{"compound": "rutile SnO2", "space_group": "P42/mnm", "system": "point defect Al_Sn, charge q = 0, spin moment 1 μB, n_def = 1×10²⁰ cm⁻³, orientationally averaged", "method": "r²SCAN + T-matrix and Boltzmann transport", "remark": "this method missed its lab check; leaves out scattering by the defect's spin or reorientation; sensitive to a small gap between the defect's levels", "κL (300 K, defect mass perturbation only) [W m-1 K-1]": 40.6, "κL (300 K, defect IFC perturbation only) [W m-1 K-1]": 31.8}
{"compound": "α-cristobalite SiO2(101) with 4.9 single silanols per nm²", "system": "band of the antisymmetric N-C stretch of CH3 bonded to N (mixed with the rock of CH3 bonded to N; the lower in wavenumber of 2 such; one mode per cell) at the reacting site after the step O-H* + SiMe2(NMe2)2 → O-SiMe(NMe2)2* + CH4, 1.6 nm² cell", "method": "PBEsol", "remark": "not checked against measurements; the product may have lower forms; rough, from few k-points", "in-plane IR intensity per cell (x + y) [km/mol]": 38}
{"compound": "amorphous multicomponent oxide with In, Ga and Zn cations in a mole ratio of 2:3:1", "system": "H atom (neighbours Zn at 1.72 Å (which has 4 O), In at 1.93 Å (3 O); nearest O at 2.43 and 2.47 Å) at an O vacancy holding one H (charge 0; as H on metal; the missing O was bonded to 2 In, 1 Ga and 1 Zn; nearest metals In at 2.0 Å, Zn at 2.2 Å, Ga at 2.4 Å, In at 2.9 Å and Ga at 3.5 Å)", "method": "r²SCAN", "remark": "not checked against measurements; a learned potential made the glass; it may ionize in a larger cell; this form is never the stable one in HSE06", "isotropic hyperfine constant A_iso of ¹H [MHz]": 113, "¹H hyperfine coupling tensor principal component (smallest in magnitude) [MHz]": 110, "principal value of A(¹H) with the second-largest magnitude [MHz]": 111, "¹H hyperfine interaction along the principal axis of strongest coupling [MHz]": 117}
{"compound": "amorphous In-Ga-O with In:Ga = 3:1", "system": "Ga atom (neighbours O at 1.87, 1.93, 1.96 and 1.96 Å; H at 1.73 Å; nearest metal Ga at 3.03 Å; 1.72 Å from the defect) at interstitial H (charge -1; as H on metal; nearest metals Ga at 1.7 Å, In at 2.3 Å, Ga at 2.9 Å, Ga at 3.2 Å and In at 3.3 Å)", "method": "r²SCAN ΔSCF", "remark": "not checked against measurements; a learned potential made the glass; usually not the lowest form at this charge; without the cell's charged background, about 0.2 eV higher per unit of positive charge", "Ga 2p binding energy relative to the average for gallium in the defect-free film [eV]": -0.61}
{"compound": "PtSSe (Se-Pt-S from the top) on PtS2 in the AbC BcA stacking", "system": "atomic planes listed from the bottom, A/B/C for anions, layers strained to share one in-plane unit cell", "method": "r²SCAN+rVV10", "remark": "not checked against measurements", "stacking energy relative to AbC AbC [meV per unit cell]": 30.76, "perpendicular distance between facing atomic planes of neighbouring layers [angstrom]": 3.038, "electrostatic potential difference (vacuum above minus vacuum below) [mV]": 714.2, "rigid-layer shear mode frequency [cm-1]": 14.1, "LB mode frequency (rigid-layer approximation) [cm-1]": 29.3, "interlayer charge transfer (electrons moved from the lower to the upper layer) [×10¹² cm⁻²]": 0.54}
{"compound": "amorphous Nb2O5", "system": "one Kr atom, at one cell's bottleneck, in a ring of 6 Nb and 6 O atoms, centred 2.06 Å from the nearest atom of the undisturbed glass, closest contact Kr to O 2.77 Å", "method": "r²SCAN+rVV10", "remark": "a learned potential made the glass; bonds of the glass change", "site-to-site jump distance across the barrier [angstrom]": 6.8, "maximum host-atom displacement between the endpoints of the migration step [angstrom]": 0.6, "single-hop migration barrier from the shallower site (coarser settings) [eV]": 1.33, "barrier height of that single hop above the lower of its two minima, at coarser numerical settings [eV]": 1.65}
{"compound": "gas-phase dissociation SiF3(hmds)⁺ → SiF2(hmds) + F⁺", "system": "hmds: bis(trimethylsilyl)amido", "method": "ωB97M-V//ωB97X-D3(BJ)", "remark": "not checked against measurements", "reaction energy for dissociation at 0 K [eV]": 15.50}
{"compound": "diamond cubic Si", "system": "Zn_Si-Li_i, charge 0, spin 1/2, about C1 symmetry, nucleus: Si with 4 Si at 2.35 to 2.36 Å, 3.81 Å from the atom with the most spin", "method": "PBEsol on HSE06 geometries", "remark": "probably depends on the cell's size; the isotropic part lacks core polarization", "²⁹Si isotropic hf coupling (Axx + Ayy + Azz)/3 [MHz]": -4.99, "anisotropic part b of the silicon-29 hyperfine interaction (where A∥ = a + 2b) [MHz]": -2.63}
{"compound": "Pt2Al3", "space_group": "P-3m1", "system": "free-standing 0.98 nm diameter [2-1-10] nanowire, 20 atoms per repeat, as Al12Pt8", "method": "r²SCAN", "proportion of bulk bonds up to 3.09 Å long missing from the unrelaxed as-cut structure [%]": 27, "fraction of undercoordinated atoms in the ideal bulk-cut structure [%]": 80}
{"compound": "α-SnO", "space_group": "P4/nmm", "system": "F_O-Va_Sn, charge -1, atom: Sn with 3 O at 2.09 to 2.26 Å and 1 F at 2.34 Å, 2.3 Å from the defect", "method": "r²SCAN ΔSCF", "remark": "such values missed their lab check, which had only other elements", "Sn 3d BE shift vs. pristine crystal [eV]": -0.15, "initial-state contribution to the Sn 3d core-level shift relative to the perfect crystal [eV]": -0.18, "core-hole screening component of the tin 3d XPS chemical shift vs. the defect-free crystal [eV]": 0.03}
{"compound": "bixbyite Y2O3", "system": "Si_Y-H_i, charge +2, C1 symmetry, local vibrational mode: the 5th highest of 7", "method": "r²SCAN", "remark": "its lab check passed, but had no case like this", "ν_harm [cm-1]": 779, "harmonic frequency with the defect's ²⁸Si replaced by ³⁰Si [cm-1]": 768}
{"compound": "amorphous multicomponent oxide with In, Ga and Zn cations in a mole ratio of 10:1:1", "system": "O atom (bonded to 4 In; 2.72 Å from the defect) at an O vacancy (charge +2; the missing O was bonded to 4 In; nearest metals In at 2.1 Å, In at 2.4 Å, In at 2.4 Å, In at 2.7 Å and In at 3.6 Å)", "method": "HSE06 on r²SCAN geometries", "remark": "such values missed their lab check; a learned potential made the glass; the sign means little, as η is near 1", "¹⁷O C_Q [MHz]": 2.38}
{"compound": "Ir(CH2CHCH2)(CO)3 adsorbed on Ir(211) with an O precoverage of 7.7 nm⁻²", "system": "surface cell area 1.82 nm²", "method": "rev-vdW-DF2", "remark": "an adsorbed state may be short-lived; it may split as it lands", "shortest bond between an Ir atom of the adsorbate and an Ir atom of the surface [angstrom]": 2.72, "d(C_ads–Ir_surf), shortest [angstrom]": 1.98, "maximum C-C bond length within the adsorbate [angstrom]": 1.48, "largest Ir-C bond length inside the adsorbate [angstrom]": 2.20, "largest C-O bond length inside the adsorbate [angstrom]": 1.18}
{"compound": "AlN(0001), with three F for every four top Al atoms", "system": "C atom (bonded to 3 H and Al, and to Al of the surface) of intact adsorbed AlMe2Cl, coverage 1.00 per nm²", "method": "HSE06 ΔSCF on r²SCAN+rVV10 geometries", "remark": "not checked against measurements; the slab has an unscreened polarization field; at best metastable, as a reacted form is lower; a bond of the surface opens", "C 1s XPS chemical shift vs. gas-phase Al(CH3)2Cl (its C bonded to 3 H and Al) [eV]": 0.39}
{"compound": "amorphous In-Zn oxide (In:Zn = 2:1)", "system": "O atom (bonded to 3 In and 1 Zn; 3.14 Å from the defect) at interstitial H (charge +1; as a hydroxyl; nearest metals Zn at 2.4 Å, In at 2.6 Å, In at 2.8 Å, In at 2.8 Å and In at 3.4 Å)", "method": "HSE06 on r²SCAN geometries", "remark": "such values missed their lab check; a learned potential made the glass; includes a lasting rearrangement of the glass; the sign means little, as η is near 1", "¹⁷O C_Q [MHz]": 3.54}
{"compound": "ZrB2", "space_group": "P6/mmm", "system": "Ga migration by the interstitial mechanism", "method": "optB86b-vdW on r²SCAN geometries", "remark": "not checked against measurements; a lower path may be missing", "3D migration barrier [eV]": 4.50}
{"compound": "a-HfO2 on a-InGaZn4O7", "system": "O vacancy (charge +2; 5.5 Å into the amorphous InGaZn4O7 from the interface; nearest its centre are Zn at 2.2 Å, In at 2.4 Å and O at 2.5 Å) in a stack", "method": "PBEsol on HSE06 geometries", "remark": "atoms' shifts narrowly missed their lab check; one small model of the interface; includes a wider rearrangement of the stack", "change in initial-state Zn 2p binding energy caused by the defect at one atom 2.2 Å from its centre [eV]": 0.92, "change in initial-state In 3d binding energy caused by the defect at one atom 2.4 Å from its centre [eV]": 0.56, "change in initial-state O 1s binding energy caused by the defect at one atom 2.5 Å from its centre [eV]": -0.43, "change in initial-state Zn 2p binding energy caused by the defect at one atom 2.8 Å from its centre [eV]": 0.37, "initial-state ΔBE(O 1s) due to the defect (single atom, lower ΔBE of 2 site types 2.8 Å from defect center) [eV]": 0.10, "change in O 1s binding energy on introducing the defect (initial-state model, single atom, higher in value of 2 kinds of site 2.8 Å from the defect centre) [eV]": 0.49}
{"compound": "amorphous multicomponent oxide with In, Ga and Zn cations in a mole ratio of 4:1:1", "system": "In atom (bonded to 6 O at 2.10 to 2.58 Å), sample 6, generated by quenching, no defect introduced", "method": "r²SCAN", "remark": "such values missed their lab check, which had only other elements; a learned potential made the glass", "QCC C_Q for In-115 [MHz]": 259, "asymmetry parameter of the nuclear quadrupole interaction": 0.82}
{"compound": "rutile GeO2 (P42/mnm) with F on 3.12% of the O sites (2.2×10²¹ cm⁻³)", "system": "periodic array of neutral dopants, at the undoped r2SCAN lattice, no spin-orbit coupling", "method": "r²SCAN", "remark": "not checked against measurements", "impurity potential seen by electrons 1.89 eV from EC at a crystal momentum transfer of 0.90 Å⁻¹ (rms matrix element × V_cell) [eV Å³]": 31}
{"compound": "GaAs(110) (initially clean) + 6.7 HCl(ads) per nm²", "system": "removal of one surface atom as AsCl3(g), 1.35 nm² surface cell", "method": "r²SCAN+rVV10", "remark": "not checked against measurements; a rebuilt layer, which a real surface needn't reach; an upper bound", "energy of removal at the most favourable site found, using surface ligands where any are needed [eV]": 4.40}
{"compound": "product complex of the gas-phase protolysis Cu(hfac)(cod) + HI → Cu(cod)I + Hhfac", "system": "singlet; Hhfac: hexafluoroacetylacetone (enol), cod: 1,5-cyclooctadiene, hfac: hexafluoroacetylacetonate", "method": "PBE0-D3(BJ)//ωB97X-D3(BJ)", "remark": "not checked against measurements", "enthalpy relative to the separated reactants at 298 K [kJ/mol]": -52.2}
{"compound": "H/Nb(110) with 26.1 H atoms nm⁻² adsorbed on the originally clean surface", "system": "0.92 nm² surface cell", "method": "r²SCAN+rVV10", "initial-state mean Bader charge of the surface niobium atoms that go on to bond 1 added H [e]": 0.07, "mean net atomic charge (Bader) after modification, surface Nb with 1 added H neighbours [e]": 0.26, "average initial length of the Nb–Nb back bonds left unbroken by the modification, for surface Nb atoms that bond to 1 added H [angstrom]": 2.841, "dbb(Nb–Nb), mean over intact back bonds, after modification, surface Nb bonded to 1 added H [angstrom]": 2.898}
{"compound": "vacancy-compensated, anion-doped Pca2₁ ZrO2 with C on 3.12% of anion sites and 3.12% of O sites empty", "system": "Zr32C2O60 supercell, cell shape and volume relaxed to zero stress", "method": "r²SCAN", "remark": "not checked against measurements", "tr(ε∞)/3": 5.30}
{"compound": "amorphous multicomponent oxide with In, Ga and Zn cations in a mole ratio of 1:1:4", "system": "O atom (bonded to 1 Ga and 2 Zn; 2.55 Å from the defect) at interstitial H (charge -1; as H on metal; nearest metals Zn at 1.8 Å, Ga at 1.8 Å, Zn at 2.2 Å, Zn at 2.5 Å and Zn at 2.7 Å)", "method": "LAK on r²SCAN geometries", "remark": "such values missed their lab check; a learned potential made the glass; usually not the lowest form at this charge", "¹⁷O C_Q [MHz]": -3.30}
{"compound": "the reaction Rh(C2H4)2(acac)* → Rh(C2H4)(acac)* + C2H4* on Rh(111) precovered with 23.5 B per nm²", "system": "1.57 nm² cell, acac: acetylacetonate", "method": "harmonic transition-state theory on r²SCAN+rVV10//rev-vdW-DF2", "remark": "the same calculation in rev-vdW-DF2 missed its lab check on clean surfaces' barriers; an adsorbed state may be short-lived; the layer has a lower arrangement that the search missed; the surface itself rearranges; the search may have missed a lower arrangement of the layer; the slab's lower magnetic state isn't used; may be too fast, as any rise to the separated fragments isn't counted", "log10(k1/s⁻¹), forward step, T = 200 °C": 9.7, "log10(k1/s⁻¹), forward step, T = 300 °C": 10.3, "log10(k1/s⁻¹), forward step, T = 400 °C": 10.7}
{"compound": "intermediate of the gas-phase ligand exchange Sc(MeCp)3 + Al(CH3)3 → Sc(MeCp)2(CH3) + Al(MeCp)(CH3)2", "system": "spin multiplicity 1, containing both the breaking and the forming bonds", "method": "ωB97X-D3(BJ)", "Sc–C distance (bond broken in the reaction) [angstrom]": 2.71, "Sc-C MBO (bond broken on reaction)": 0.64, "Al–C distance (bond broken in the reaction) [angstrom]": 2.09, "Al-C MBO (bond broken on reaction)": 0.66, "separation of the scandium and carbon atoms between which the reaction forms a bond [angstrom]": 2.45, "MBO(Sc–C) for the bond formed during the reaction": 0.54}
{"compound": "V_O near the SiO2/GaN interface on the polar faces of GaN", "system": "6.1 Å into the amorphous SiO2 from interface 1, the Ga face, (0001), of GaN against SiO2, total charge +1, reaction: Si-H-Si → Si-Si + H on a nearby anion", "method": "r²SCAN", "remark": "one path at one site in one model; the products have a lower arrangement; not checked against measurements", "reaction energy (negative = exothermic) [eV]": 1.35}
{"compound": "heavily carbon-doped AlP (F-43m, 1.5×10²¹ dopant atoms/cm³ on 6.25% of the aluminum sites)", "system": "periodically repeated neutral dopants, lattice constants fixed at the undoped r2SCAN values, no SOC", "method": "TASK on r²SCAN geometries", "remark": "not checked against measurements; one dopant per cell can't show mixed charge states", "host-band free-carrier density normalised to the dopant density": 0.00}
{"compound": "an extra Ir atom in amorphous TiSi2O6", "system": "charge +1, Fermi level at mid-gap, mean over cells' lowest sites", "method": "DD-PBE0 on r²SCAN geometries", "remark": "not checked against measurements; a learned potential made the glass", "dissolution energy with respect to a free Ir atom [eV]": -3.45}
{"compound": "amorphous multicomponent oxide with In, Ga and Zn cations in a mole ratio of 1:2:1", "system": "O atom (bonded to 2 Ga and 1 Zn; 3.68 Å from the defect) at an O vacancy holding two H (charge +2; as one H on metal and a hydroxyl; the missing O was bonded to 2 Ga and 1 Zn; nearest metals Ga at 1.6 Å, Zn at 2.7 Å, Ga at 2.8 Å, Ga at 2.8 Å and Ga at 3.1 Å)", "method": "HSE06 on r²SCAN geometries", "remark": "such values missed their lab check; a learned potential made the glass", "¹⁷O C_Q [MHz]": 5.18}
{"compound": "rock-salt MgO", "system": "point defect Pt_Mg, charge 0, spin 1, about Oh symmetry", "method": "PBEsol on HSE06 geometries", "total net spin on magnesium atoms [electrons]": 0.03, "total net spin on oxygen atoms [electrons]": 0.72, "total net spin on platinum atoms [electrons]": 1.24}
{"compound": "PtAl2", "space_group": "Fm-3m", "system": "CaF2-type, under pure shear stress on (111) along [1-10]", "method": "PBEsol", "remark": "the same calculation in r2SCAN missed its lab check; in r2SCAN an instability sets in before the peak", "ideal shear strength τ_max (first peak of true stress vs. strain) [GPa]": 2.96}